Calculated properties

Q: What does r2SCAN give for an O atom (bonded to 3 In and 1 Zn; to 3 In without the defect; 2.91 Å from the defect) at an O vacancy (charge 0; the missing O was bonded to 1 In, 1 Ga and 1 Zn; nearest metals Zn at 2.2 Å, In at 2.2 Å, Ga at 2.6 Å, Zn at 3.2 Å and Zn at 3.3 Å) in amorphous InGaZnO4 of low density (5.53 g/cm³) (remark: not checked against measurements; a learned potential made the glass; it may ionize in a larger cell; with the core hole its sign may differ)?
A: The initial-state O 1s core-level shift (CLS) from the mean O binding energy in the defect-free film is -0.04 eV and the initial-state O 1s core-level binding energy shift relative to the same atom in the defect-free structure is 0.03 eV.